| compound | space group | theory | formation energy per atom [eV per atom] |
|---|---|---|---|
| ScHf2Cu3 | P4/mmm | AM05 | -0.13 |